Compound; Space group; System; Method; Remark; Result
BaAu2SiSe4; I222; -; MACE-MPA-0 (machine-learned potential); -; bulk modulus B 17 GPa
V4Mo3Ru2; P-3m1; at 4 GPa; LDA; -; average DOS within approximately ±0.2 eV of the Fermi level 0.721 states/eV per atom
LaPtSbO6; P-31m; -; revM06; -; computed energy gap 4.61 eV
half-Heusler TiNiGe; F-43m; -; HLE16; doubtful; "⟨ε_∞⟩ 28.52; orientationally averaged refractive index in the long-wavelength limit 5.340"
MgSn2Cl6; C2/m; -; rVV10; without LO-TO splitting; maximum zone-center phonon frequency (no LO-TO splitting) 322 cm-1
HfTiSn2S8; P3m1; -; r²SCAN+D3(BJ); doubtful; electron effective mass m* 1.17 m_e
ordered Sc0.75In0.25N; C2/c; ε_biax = +1.5% in the (001) plane; GGA-PBEsol; -; "m_h* (harmonic average over directions) 0.524 m_e; total energy per atom referenced to zero strain 6.926 meV/atom; average of the two in-plane principal stresses (tension taken as positive) 6.503 GPa"
Ca2WSeO8; P2/c; +1.5% uniaxial strain along [100]; HSE06; -; "unit cell dimension a 5.244 Å; lattice parameter b 11.49 Å; lattice parameter c 5.167 Å; mass per unit volume 5.022 g cm⁻³; mean NN distance 1.836 Å; d_min(O–first shell) 1.647 Å"
SrB2PbO6; R-3; ε_biax = -1.5% in the (0001) plane; MACE-MPA-0 (machine-learned potential); -; "total energy per atom referenced to zero strain 3.550 meV/atom; average of the two in-plane principal stresses (tension taken as positive) -2.897 GPa"
Cu2ZnSnS4; Pmn21; at 4 GPa; r²SCAN; -; computed energy gap 0.56 eV
SnSiO4; P312; +1.5% biaxial strain in the (0001) plane; SCAN+rVV10; -; electron effective mass m* 0.62 m_e
Ga4Al3P2As5; Imm2; under 4 GPa; PET-MAD-S 1.6 (machine-learned potential); -; cell volume per atom 21.0 Å^3/atom
CsPbSiO3F; P-6m2; lattice fixed to that of CsPbCO3F; GGA-PBEsol; -; "stiffness matrix element C11 132.2 GPa; stiffness matrix element C12 65.26 GPa; stiffness matrix element C13 43.20 GPa; stiffness matrix element C33 112.9 GPa; stiffness matrix element C44 -1.90 GPa"
GdCu2Al3; P6/mmm; -; PET-OMat-S (machine-learned potential); -; "modulus of rigidity (Hill average) 63.82 GPa; E_VRH 155.8 GPa; stiffness matrix element C11 162.6 GPa; stiffness matrix element C12 48.79 GPa; stiffness matrix element C13 56.38 GPa; stiffness matrix element C33 190.5 GPa"
Rb2InBiCl6; Fm-3m; -; WC; -; computed E_g (direct) 0.755 eV
MnFePt2Ni4; Pmm2; ε_biax = +1.6% in the (001) plane; GGA-PBEsol; -; "maximum first-shell bond length around nickel 2.660 Å; strain component in the direction normal to (001) -1.874 %"
ZnInGeAs3; Cm; +3% (001) biaxial strain, out-of-plane dimension fixed; GGA-PBEsol; -; "average DOS within approximately ±0.2 eV of the Fermi level 0.060 states/eV per atom; total energy per atom referenced to zero strain 18.27 meV/atom; average of the two in-plane principal stresses (tension taken as positive) 3.803 GPa"
SrGaAlS4; P4/nbm; -; r²SCAN; -; computed energy gap 3.11 eV
Au2CdGeS3Te; Cm; -; LDA; -; average DOS within approximately ±0.2 eV of the Fermi level 0.046 states/eV per atom
B2 PtTi; -; under 16 GPa; GGA-PBEsol; -; computed energy gap 0.00 eV
TaOBr2I; C2/m; -; rev-vdW-DF2; -; cell volume per atom 27.6 Å^3/atom
Mg2Pt9Ir; P4/mmm; -; vdW-DF2; doubtful: it includes the strain energy of another functional's geometry; E_form -0.25 eV per atom
Sr3HfTiO7; I4mm; -; SevenNet-0 (machine-learned potential); -; E_form -3.20 eV per atom
KrF2; Fm-3m; under 4 GPa; PBEsol+D3(BJ); -; cell volume per atom 16.0 Å^3/atom